Calculated properties

When CoNi12Rh3 (P4/mmm) is calculated with r²SCAN with spin–orbit coupling, the orbital moments (spins along c, Co) is 0.076 μB and the orbital moments (spins along a, Co) is 0.079 μB. We ran r²SCAN on La3Si5 (Cmcm) and found that its unscreened plasma energy of free electrons is 2.91 eV, its least unscreened plasma energy over polarisations is 2.50 eV, its lowest plasmon is 13.93 eV, its sunlight absorbed by an opaque piece is 47 %, its daylight through a 10 nm film is 27 % and its width of hyperbolic range is 0.00 eV. We ran r²SCAN on BiNaRh (P4/nmm) and found that its states at the Fermi level is 0.75 per eV per atom. We ran r²SCAN+rVV10 on La2Se9U2 (Pmma) and found that its magnetic moment is 0.3 μB per atom. We ran r²SCAN on AsCu2PdSe4 (I-4) and found that its nearest neighbours (Cu–Se) is 2.39 Å, its nearest neighbours (Pd–Se) is 2.46 Å and its nearest neighbours (As–Se) is 2.49 Å. We ran r²SCAN on Li3MnN3Sr (R-3) and found that its quadrupole coupling size (Sr) is 37.2 MHz, its highest NQR line (Sr) is 6.20 MHz, its field gradient Vzz (Mn) is 0.65 ×10²¹ V/m², its field gradient's asymmetry (Mn) is 0.00, its quadrupole coupling size (Mn) is 5.16 MHz and its highest NQR line (Mn) is 1.55 MHz. When C12H8CuI2N2O4 (P21/c) is calculated with r²SCAN+rVV10, the electron density of states mass is 12 m_e, the effective density of conduction states at 300 K is 1.1e+21 per cm³, the distance to the next conduction band of its spin is 0.28 eV, the hole mass is 26 m_e, the hole density of states mass is 9.6 m_e and the effective density of valence states at 300 K is 7.5e+20 per cm³. When Ba11P10 (Immm) is calculated with r²SCAN+rVV10, the distance to the next valence band is 0.00 eV.